{"compound": "OH-containing amorphous SiO2 (OH/Si molar ratio 1/6, cell composition Si36O75H6)", "system": "reaction Si-OH + HBr → Si-Br + H2O of one molecule with one Si-OH bond, for cleavage of one 1.62 Å bond chosen for its low final-state energy, with attack on Si bound to 4 O and the leaving-group O joining 1 H and 1 Si at 118°", "method": "r2SCAN+rVV10", "remark": "the glass is a bond-switching model", "ZPE(pre-reaction complex) − ZPE(free molecule) − ZPE(empty glass) [eV]": 0.05, "change in zero-point energy on reaction, from the free gas and the empty glass to the reacted glass and the free by-product [eV]": 0.05}
{"compound": "a-Si:H with 10 at.% H (H12Si108 model)", "system": "reaction Si-H + HCl → Si-Cl + H2 of one molecule with one Si-H bond, at a 1.5 Å bond chosen as representative, where the Si under attack has one H neighbor at 1.50 Å and three Si at 2.38, 2.39 and 2.41 Å, and the leaving H is bound to 1 Si", "method": "r2SCAN+rVV10", "remark": "a learned potential made the glass; some cells of the glass have a lower form", "ZPE(pre-reaction complex) − ZPE(free molecule) − ZPE(empty glass) [eV]": 0.06, "zero-point vibrational energy (ZPVE) correction to the saddle-point energy relative to the free molecule and the gas-free glass [eV]": 0.01, "change in zero-point energy on reaction, from the free gas and the empty glass to the reacted glass and the free by-product [eV]": -0.08}
{"compound": "Si32P4O74 supercell representing PSG with Si/P = 8", "system": "reaction P=O + H2 → P(H)-OH of one molecule with one P=O bond, for one 1.45 Å P=O bond chosen for a low-energy transition state, attacked P bonded to 4 O, double-bonded O to 1 P", "method": "r2SCAN+rVV10", "remark": "the glass is a bond-switching model", "ZPE(pre-reaction complex) − ZPE(free molecule) − ZPE(empty glass) [eV]": 0.12, "change in zero-point energy on reaction (from the free molecule and the empty glass) [eV]": 0.31}
{"compound": "amorphous TiSi2O6", "system": "reaction Si-O + NH3 → Si-NH2 + H-O of one molecule with one Si-O bond, at one 1.61 Å bond picked for a low product, with the attacked Si bonded to 4 O, and the leaving O to 1 Si and 1 Ti at an angle of 159° to the bond", "method": "r2SCAN+rVV10", "remark": "a learned potential made the glass; other bonds change too; includes a lasting rearrangement of the glass", "ZPE(pre-reaction complex) − ZPE(free molecule) − ZPE(empty glass) [eV]": 0.15, "change in zero-point energy on reaction (from the free molecule and the empty glass) [eV]": 0.12}
{"compound": "borophosphosilicate glass (Si28B6P4O75, B:P:Si = 3:2:14)", "system": "reaction B-O + CH3OH → B-OCH3 + H-O of one molecule with one B-O bond, at a representative 1.36 Å B–O bond, attacked B coordinated by 3 O, leaving O by 1 B and 1 Si, B–O–Si angle 124°", "method": "r2SCAN+rVV10", "remark": "the glass is a bond-switching model", "ZPE(pre-reaction complex) − ZPE(free molecule) − ZPE(empty glass) [eV]": 0.05, "zero-point vibrational energy (ZPVE) correction to the saddle-point energy relative to the free molecule and the gas-free glass [eV]": -0.03, "change in zero-point energy on reaction (from the free molecule and the empty glass) [eV]": 0.06}
{"compound": "SiN:H (Si-rich, amorphous, H content 13 at.%, model Si52N56H16)", "system": "reaction Si-H + NH3 → Si-NH2 + H2 of one molecule with one Si-H bond, at one 1.48 Å bond picked as typical, with the attacked Si bonded to H at 1.48, N at 1.75, N at 1.77 and Si at 2.41 Å, and the leaving H to 1 Si", "method": "r2SCAN+rVV10", "remark": "the glass is a bond-switching model; other bonds change too", "ZPE(pre-reaction complex) − ZPE(free molecule) − ZPE(empty glass) [eV]": 0.17, "change in zero-point energy on reaction, from the free gas and the empty glass to the reacted glass and the free by-product [eV]": -0.12}
{"compound": "hydrogenated amorphous silicon-carbon alloy (a-SiC:H) with 42 at.% H (model composition Si40C44H60)", "system": "reaction Si-H + H2S → Si-SH + H2 of one molecule with one Si-H bond, one site selected for low final-state energy, d(Si–H) = 1.49 Å, attacked Si with 1 H and 3 C neighbors, leaving H with 1 Si", "method": "r2SCAN+rVV10", "remark": "the glass is a bond-switching model", "ZPE(pre-reaction complex) − ZPE(free molecule) − ZPE(empty glass) [eV]": 0.11, "zero-point vibrational energy (ZPVE) correction to the saddle-point energy relative to the free molecule and the gas-free glass [eV]": -0.01, "change in zero-point energy on reaction, from the free gas and the empty glass to the reacted glass and the free by-product [eV]": -0.10}
{"compound": "amorphous SiOCN with 11% H (modelled as Si40O40N18C10H14)", "system": "reaction Si-C + CH3OH → Si-OCH3 + H-C of one molecule with one Si-C bond, at one 1.91 Å bond picked for a low transition state, with the attacked Si bonded to 1 O and 3 C, and the leaving C to 4 Si at angles of 106°, 107° and 122° to the bond", "method": "r2SCAN+rVV10", "remark": "the glass is a bond-switching model", "ZPE(pre-reaction complex) − ZPE(free molecule) − ZPE(empty glass) [eV]": 0.05, "zero-point vibrational energy (ZPVE) correction to the saddle-point energy relative to the free molecule and the gas-free glass [eV]": -0.07, "change in zero-point energy on reaction (from the free molecule and the empty glass) [eV]": 0.09}